First-principles data

| formula | case | functional | remark | segregation energy from an interstitial site in bulk W (negative if bound) (most stable site) [eV] |
|---|---|---|---|---|
| B impurity at the bcc-W Σ19(116)[11̄0] STGB | one impurity atom per 0.62 nm² | r2SCAN | this method missed its lab check | -4.09 |